Calculated properties

compound; space group; experimental value; method; shear modulus [GPa]; tensile modulus [GPa]; Poisson ratio (ν); crystallographic density Dx [g/cm3]; bulk modulus [GPa]; elastic anisotropy index Aᵁ
BaPd2Zn2; I4/mmm; -; r²SCAN; 21.1; 57.5; 0.36; 7.54; 68.3; 1.3
triclinic C17H16OS; P-1; -; r2SCAN+rVV10; 3.8; 10.4; 0.35; 1.37; 11.5; 5.3
Hf2MoAl; P4/mmm; -; r²SCAN; 65.9; 170; 0.29; 10.7; 136; 0.09
Ca2La4Bi3N2; I4/mmm; -; r2SCAN+rVV10; 29.6; 75.8; 0.28; 6.68; 57.8; 0.24
K6Si2O7; P21/c; -; r²SCAN; 23.4; 60.1; 0.28; 2.63; 45.5; 0.15
monoclinic C8H14O12Sr2; P21/c; -; r2SCAN+rVV10; 17.1; 45.1; 0.32; 2.35; 39.6; 2.2
rhombohedral Tb7RhI12; R-3; -; r2SCAN+rVV10; 13.6; 33.2; 0.22; 6.16; 19.0; 0.43
monoclinic GdWN3; P21/m; -; r²SCAN; 56.1; 148; 0.32; 8.05; 131; 0.75
Y3Rh2Si4; C2/m; -; r²SCAN; 64.7; 164; 0.26; 5.77; 115; 0.66
tetragonal Zr2Ru3In; P4/mmm; -; r²SCAN; 88.1; 229; 0.30; 9.77; 188; 0.16
orthorhombic Mg4N2S; Cmcm; -; r²SCAN; 60.4; 152; 0.25; 2.82; 103; 1.2
Ba3InGaSi2; Imm2; -; r²SCAN; 23.0; 57.0; 0.24; 4.79; 36.6; 0.49
orthorhombic BiSbSe3; Pnma; -; r2SCAN+rVV10; 15.4; 39.5; 0.28; 6.73; 27.1; 2.2
orthorhombic Ti2VC2; Cmcm; -; r²SCAN; 148; 367; 0.24; 5.28; 237; 0.09
orthorhombic SrV10O15; Cmce; -; r2SCAN+U; 84.9; 219; 0.29; 5.00; 172; 0.15
monoclinic Sr2Pt2Sn3; C2/m; -; r²SCAN; 27.0; 71.0; 0.32; 8.72; 62.5; 0.55
monoclinic Ga3PTe3; Cm; -; r2SCAN+rVV10; 28.9; 71.9; 0.24; 5.40; 46.5; 0.72
monoclinic tantalum diarsenide (TaAs2); C2/m; density 10.34 g/cm³ (NbAs2 type, X-ray density, X-ray diffraction); r²SCAN; 106; 255; 0.20; 10.1; 143; 0.26
C15 SrRh2; -; density 8.605 g/cm³ (Cu2Mg type (C15)); r²SCAN; 41.1; 110; 0.34; 8.56; 118; 0.03
orthorhombic Sr3BiO3Cl3; Pnma; -; r²SCAN; 15.7; 41.0; 0.31; 4.64; 31.1; 1.1
ZrTi3C2; P-3m1; -; r²SCAN; 51.9; 138; 0.33; 4.99; 131; 15
trigonal MgHfPd2Ga2; P-3m1; -; r²SCAN; 42.6; 112; 0.32; 9.18; 95.5; 0.74
tetragonal MgPt7Ge2; I4/mmm; -; r²SCAN; 59.8; 163; 0.36; 15.9; 201; 0.51
TaZn2Ga4; I4/mmm; -; r²SCAN; 64.9; 162; 0.25; 8.38; 107; 0.16
Sr2AuGa3Sn4; P-4m2; -; r²SCAN; 14.5; 39.9; 0.37; 6.75; 52.1; 1.3
orthorhombic Sc2Pt4GeSi; Amm2; -; r²SCAN; 69.8; 186; 0.33; 12.4; 179; 1.3
tetragonal YCuGa5; P4/mmm; -; r²SCAN; 35.8; 93.3; 0.30; 6.65; 79.1; 0.27
orthorhombic NiCu2Al6; Immm; -; r²SCAN; 60.0; 152; 0.27; 4.14; 111; 0.04
hexagonal Pr2Mn3Cu9As7; P-6; -; r²SCAN; 45.0; 118; 0.31; 7.57; 103; 0.09
triclinic C11H11CdNO5; P-1; -; r2SCAN+rVV10; 8.5; 22.3; 0.31; 1.98; 12.2; 7.3
tetragonal Zr2Ni9Ga; P4/mmm; -; r²SCAN; 86.2; 225; 0.30; 8.84; 192; 0.53
triclinic P2N7H12Br; P-1; -; r2SCAN+rVV10; 8.0; 20.7; 0.29; 1.96; 14.7; 1.8